Simulation summary

Within r2SCAN, SiGe:Bi (F-43m, N_Bi = 2.2×10²⁰ cm⁻³, 0.926% of Ge sites) (chemically ordered alloy, ordered neutral dopants, lattice constants fixed at pristine r2SCAN values, dopant site symmetry -43m) (remark: not checked against measurements) is found to have an avg. NN bond length at the Bi atom of 2.637 Å, a displacement Δr of Bi relative to the host lattice site of 0.00 Å and a mean nearest-neighbour distance at the substitution site in the pristine host of 2.402 Å.